DFT results

DFT (PBEsol) gives neutral Vac_S (next to 2 Ta and 1 Zr) in a sheet of zirconium tantalum sulfide Zr2TaS6 (27 atoms per supercell) (remark: doubtful) a density of states within about 0.4 eV of the Fermi energy of 0.344 states/eV per atom.
HSE06 hybrid DFT predicts that a (100)-oriented tetragonal sodium magnesium tin selenide Na2MgSnSe4 surface (I-4) (13.8 Å thick film) has a calculated lowest direct bandgap of 2.576 eV.
DFT (PBEsol) gives a (10-10) film of Ti3Ni3GeSi2 (about 10 Å thick (on the ordered crystal's own axes), with Sn for the outermost Si) an avg. NN distance r_NN of 2.422 angstrom, a geometric thickness (center to center of the outermost atoms) of 9.944 angstrom and a nearest-neighbour separation between a substitutional atom and the host film of 2.582 angstrom.
HSE06 hybrid DFT gives orthorhombic zirconium selenide ZrSe (Cmcm) a bulk modulus B of 130 GPa.
r2SCAN meta-GGA predicts that a neutral La interstitial in LaHf2Ir2 (I4/mmm) (25-atom cell) has a density of states within about 0.4 eV of the Fermi energy of 0.659 states/eV per atom.
DFT (PBEsol) predicts that a (100)-oriented monoclinic potassium gold chloride K5AuCl4 surface (C2/m) (12.9 Å thick film) has a surface energy σ of 0.32 J m⁻².
DFT (PBEsol) predicts that cubic In2La6CN (Fm-3m) has an E_f of -0.63 eV per atom.
r2SCAN meta-GGA gives a neutral Co vacancy in TiCoAl4 (Amm2) (36-atom cell) a mean outward relaxation of the nearest neighbours around the defect of 0.025 angstrom and a maximum host-atom displacement of 0.103 angstrom.